Calculated properties

When α-potassium hyperoxide (space group #139) is calculated with PBE, the heat of formation is -0.86 eV/atom. Experimentally, it has a formation enthalpy of -283 kJ/mol (298 K).

When Co (space group P63/mmc) (transition: Curie) is calculated with LDA force theorem, Monte Carlo, the TC from force-theorem Jij is 1165 K. Experimentally, Co (phase not stated) has a Curie temperature of 1390 K (hcp transforms to fcc on heating).

When MgS8Sc4Tl2 (space group #10) is calculated with r2SCAN+rVV10, the bulk elastic modulus is 62 GPa.

When AgBaMnSb2 (space group #119) is calculated with PBE, the density is 6.51 g/cc, the energy above the convex hull of competing phases is 80 meV per atom, the cohesive energy is 3.14 eV/atom and the density of states at the Fermi level is 0.27 per eV per atom.

When MnSb2Th (space group #129) is calculated with r²SCAN, the density is 8.72 g/cc, the cohesive energy is 4.23 eV/atom and the density of states at the Fermi level is 0.833 per eV per atom.

We ran PBE on GaNb7Ti2 (space group #123) and found that its heat of formation is -0.11 eV/atom.

When GdLiSn (space group #216) is calculated with PBE, the heat of formation is -0.47 eV/atom.

We ran r²SCAN on As4Ba2Fe2OTi2 (space group #139) and found that its heat of formation is -1.29 eV/atom.